Task: estimate the a hydrogen-like model (on r²SCAN+rVV10's band mass) result for interstitial Cu in Bi4SeS5 (C2/m) (remark: a hydrogen-like estimate).
Answer: donor CTL below the CB minimum 0.00 eV

Q: What does r2SCAN give for the He<sub>i</sub> defect in Al<sub>3</sub>O<sub>3</sub>N (No. 166)?
A: The M<sub>tot</sub>(host cell + one He atom) − M<sub>tot</sub>(host cell) is 0.00 μB.